| Compound | System | Method | Remark | Ea (from the adsorbed state) [eV] | TS energy relative to isolated reactants [eV] | Backward activation energy from the adsorbed product complex [eV] | Overall Ea (max. rise from any state to a later state, incl. desorption) [eV] |
|---|---|---|---|---|---|---|---|
| α-cristobalite SiO2(101) surface with 4.9 single silanol groups/nm² | reaction Zn-O-H* + ZrCl4 → Zn-O-ZrCl3* + HCl (next cycle's ligand exchange; following O-H* + ZnMe2 → O-ZnMe* + CH4 and then O-ZnMe* + H2O → O-Zn(OH)* + CH4; the grafted Zn is bonded to one O and one OH of the surface), 1.63 nm² cell | RPBE//r²SCAN+rVV10 | r2SCAN+rVV10 missed its lab check on barriers | 0.81 | 0.32 | 0.26 | 0.81 |